PW6B95-D3(BJ)//ωB97X-D3(BJ) predicts that the reactant complex of the gas-phase ligand exchange Ni(CH2CHCH2)Cp + Al(CH3)2Cl → NiCpCl + Al(CH2CHCH2)(CH3)2 (singlet) (remark: not checked against measurements; spin-contaminated) has an enthalpy at 298 K relative to the separated reactants of -40.7 kJ/mol.